Q: What does r²SCAN give for cubic Ca6 Ni1 Sr2 (Fm-3m, #225)?
A: The interband ε2 (0.5 eV) is 65, the interband ε2 (0.75 eV) is 34, the interband ε2 (1 eV) is 23, the interband ε2 (1.25 eV) is 15, the interband ε2 (1.5 eV) is 12 and the interband ε2 (2 eV) is 6.9.

Q: What does r²SCAN give for tetragonal Au4 Mg1 Zn2 (I4/mmm, #139)?
A: The interband ε2 (0.5 eV) is 152, the interband ε2 (0.75 eV) is 45, the interband ε2 (1 eV) is 24, the interband ε2 (1.25 eV) is 19, the interband ε2 (1.5 eV) is 24 and the interband ε2 (2 eV) is 15.